Relaxed structures from a DFT study of the aqueous cleavage of the Si-N bond of SiH(OH)2-NHSiH3 (a cluster model of silicon nitride) by HO2⁻ (keeping its O-O bond); 3 further explicit waters

They can include metastable forms and fragments. Learned potentials proposed many of the starting structures.

The reactants' complex (14 H, 1 N, 7 O and 2 Si atoms, charge -1, singlet), relaxed in B3LYP-D4 in a continuum of water:
24
pbc="F F F"
O -1.276 -0.562 -0.238
Si -0.027 -1.028 -1.135
O 1.112 -1.826 -0.219
N 0.851 0.275 -1.867
Si 2.433 0.843 -1.48
O -1.116 -1.263 2.256
O 0.323 -1.287 2.397
O -1.155 1.923 0.641
O 0.787 1.346 2.446
O -3.783 -1.059 -0.946
H 0.552 -0.314 2.478
H -0.468 -1.963 -2.205
H 0.965 -1.736 0.75
H 0.343 0.834 -2.554
H 2.694 2.059 -2.292
H 2.585 1.204 -0.043
H 3.493 -0.156 -1.78
H 0.108 1.633 1.778
H -1.217 0.997 0.249
H -0.845 2.484 -0.085
H -1.234 -1.013 1.273
H 1.64 1.504 2.013
H -3.935 -1.995 -0.75
H -2.828 -0.897 -0.688

The products' complex (14 H, 1 N, 7 O and 2 Si atoms, charge -1, singlet), relaxed in B3LYP-D4 in a continuum of water:
24
pbc="F F F"
O 0.732 -1.058 -0.111
Si 0.597 -0.676 -1.65
O -0.353 0.628 -1.954
N -1.203 2.11 0.204
Si 0.047 3.237 0.648
O -0.014 -1.981 -2.568
O -1.302 -2.436 -2.058
O -0.126 -3.565 0.121
O -1.07 -0.487 1.768
O 2.756 -0.19 1.383
H -2.114 2.517 -0.015
H 1.882 -0.509 -2.372
H -0.684 1.176 -1.18
H -1.339 1.32 0.85
H -0.19 3.955 1.93
H 0.162 4.244 -0.435
H 1.314 2.477 0.771
H -1.022 -2.998 -1.285
H -0.702 -3.63 0.897
H 0.274 -2.647 0.165
H -0.416 -0.708 1.044
H -1.844 -1.035 1.577
H 2.001 -0.508 0.81
H 2.613 0.765 1.46

An intermediate (14 H, 1 N, 7 O and 2 Si atoms, charge -1, singlet), relaxed in B3LYP-D4 in a continuum of water:
24
pbc="F F F"
O -1.365 -0.271 -1.584
Si -0.979 0.754 -0.2
O -1.576 2.136 -0.97
N 0.723 0.338 -0.388
Si 1.467 -0.041 -1.911
O -0.649 1.657 1.383
O 0.351 2.722 1.291
O 0.814 -2.073 1.16
O 0.332 -0.129 3.249
O -1.161 -2.917 -0.786
H -2.238 -0.108 -1.967
H -1.879 0.003 0.727
H -1.553 2.933 -0.422
H 1.345 0.842 0.244
H 1.059 0.848 -3.03
H 1.233 -1.444 -2.329
H 2.934 0.131 -1.721
H -0.18 3.515 1.479
H 0.856 -1.263 0.587
H 1.698 -2.466 1.109
H 0.545 -0.892 2.675
H -0.022 0.539 2.613
H -0.485 -2.819 -0.086
H -1.27 -1.994 -1.122

An intermediate (14 H, 1 N, 7 O and 2 Si atoms, charge -1, singlet), relaxed in B3LYP-D4 in a continuum of water:
24
pbc="F F F"
O -0.581 -1.209 1.356
Si -0.136 -0.717 -0.172
O -1.152 0.376 -0.913
N -1.617 -2.138 -0.805
Si -2.042 -2.046 -2.532
O 1.227 0.293 0.187
O 0.948 1.45 1.057
O -0.178 2.973 -0.686
O 0.8 0.217 3.312
O 3.316 2.578 1.21
H -0.071 -0.803 2.095
H 0.761 -1.569 -0.99
H -0.826 1.305 -0.948
H -2.438 -1.991 -0.208
H -2.495 -3.377 -3.004
H -0.838 -1.648 -3.291
H -3.132 -1.063 -2.69
H -1.248 -3.058 -0.542
H 0.492 3.215 -1.343
H 0.325 2.465 0.04
H 0.92 0.786 2.474
H 1.68 -0.132 3.516
H 2.414 2.127 1.16
H 3.871 1.967 1.717

A reactant or product on its own (4 H, 4 O and 1 Si atoms, singlet), relaxed in B3LYP-D4 in a continuum of water:
9
pbc="F F F"
O 1.36 0.19 -1.561
O 1.035 0.595 -0.202
Si -0.543 0.111 0.141
O -0.717 -1.496 -0.084
O -0.768 0.63 1.671
H 1.515 1.053 -1.988
H -1.516 0.773 -0.726
H -0.117 -2.129 0.341
H -0.249 0.272 2.409
